DFT results

formula	space group	theory	result
Sr3AlGe3	C2/m, #12	DFT-r2SCAN	volume 27.0 Å³/atom
K2MnVF6	Fm-3m, #225	r²SCAN+U	bulk modulus 74 GPa
Y2Pt5Cu5	Pmmm, #47	DFT-r2SCAN	colour CIELAB (L*) 83; colour CIELAB (a*) 0.00; colour CIELAB (b*) 0.00; colour CIELAB (C*) 0.00
NdPdZn	P-62m, #189	DFT-r2SCAN	wavelength (dip in reflectance) 410 nm; reflectance (dip in reflectance) 43 %
Cs2CaPuBr6	Fm-3m, #225	r²SCAN+U	magnetic moment 0.60 μB/atom
Ba4Cd3Tl	I4/mmm, #139	DFT-r2SCAN	mean interband ε2 from 800 to 2500 nm 27
La2Mg3Pd2	C2/m, #12	DFT-r2SCAN	volume 23.9 Å³/atom
Sc3Si2	P4/mbm, #127	DFT-r2SCAN	formation energy -0.77 eV/atom